| formula | space group | case | functional | remark | result |
|---|---|---|---|---|---|
| LaScNi2Ga2 | P-3m1 | (10-10) surface, 11.0 Å film | hybrid DFT (HSE06) | - | work function φ 4.3 eV |
| potassium rubidium lead chloride KRb2Pb2Cl8 | P-1, #2 | - | DFT-PBEsol | - | formation energy -1.4 eV/atom |
| ScTe2 | C2/m | - | r2SCAN-L | - | electronic density of states near the Fermi level (within about 0.4 eV) 0.359 states/eV per atom |
| magnesium mercury zinc selenide MgHgZn2Se4 | I-42m, #121 | - | DFT (r2SCAN) | - | effective mass of electrons 0.13 m₀ |
| thortveitite (Sc2Si2O7) | C2/m | Se substituting for Sc, 1 in 8 | DFT-PBEsol | - | ΔE_sub 9.9 eV |
| silver thallium tin fluoride AgTlSnF6 | P312, #149 | neutral argon interstitial (Ar(i)), supercell of 27 atoms | r2SCANh | - | calculated largest spacing between adjacent energy levels near the Fermi level 4.172 eV; calculated E_LUMO − E_HOMO 4.172 eV |
| FeAl2B2 | P4/mbm | neutral B interstitial, 40-atom cell | vdW-DF2 | - | electronic density of states near the Fermi level (within about 0.4 eV) 0.316 states/eV per atom; spin polarisation in the vicinity of the Fermi level 1.93 %; total spin moment m_s of the cell 2.767 μ_B; largest local spin magnetic moment μ_spin 0.477 μ_B |
| Al4GaNP4 | Imm2, #44 | - | GFN1-xTB (tight binding) | - | V/N 20 Å³ per atom |
| intermetallic Pt2Ag3(101) | I4/mmm, #139 | film 8.3 angstroms in thickness | WC | - | work function φ 4.8 eV |
| Cu3Al4 | R3m | (11-20) surface, 4.1 Å film | hybrid DFT (HSE06) | doubtful: the cells may differ in a second way, such as a distortion that only some of them made, so their differences needn't come from the stated change | electronic density of states near the Fermi level (within about 0.2 eV) 0.319 states/eV per atom |
| intermetallic WMoPt4 | - | (110)-cut slab, with a thickness of about 8 Å | hybrid DFT (HSE06) | - | calculated energy band gap 0.0 eV |
| hafnium tantalum niobium carbide Hf3Ta3NbC7 | P1, #1 | neutral vacant tantalum site (VTa) (site 3 of 3), 28-atom cell, chemical potentials of the pure elements | rMS-RPBEl | doubtful: it includes the strain energy of another functional's geometry | energy of formation 6.0 eV |